Computed values

- chlorine-modified α-quartz SiO2(0001), obtained from the bare siloxane-terminated surface by replacing 3.5 O/nm² with 2 Cl apiece, reaction O(surface) + 2 HCl(g) → 2 Cl(surface) + H2O(g), in-plane supercell area: 1.44 nm2: RPBE//r2SCAN+rVV10 (remark: not checked against measurements; a rebuilt layer, which a real surface needn't reach) mean reaction energy between zero coverage and this coverage 0.09 eV, interval-averaged reaction energy (coverage from 2.8/nm² to the current coverage) -1.06 eV
- amorphous InGaZnO4, H atom (neighbours Zn at 1.63 Å (which has 3 O), Zn at 1.74 Å (3 O); nearest O at 2.91 and 2.92 Å; H at 2.21 Å) at an O vacancy holding two H (charge +1; as two H on metals; the missing O was bonded to 1 Ga and 3 Zn; nearest metals Zn at 1.8 Å, Zn at 1.9 Å, Zn at 2.6 Å, Ga at 3.1 Å and In at 3.4 Å): LAK on r2SCAN geometries (remark: a learned potential made the glass; the structure isn't a minimum in HSE06; this form is never the stable one in HSE06) s-orbital spin population in the atom's PAW sphere 0.027 electrons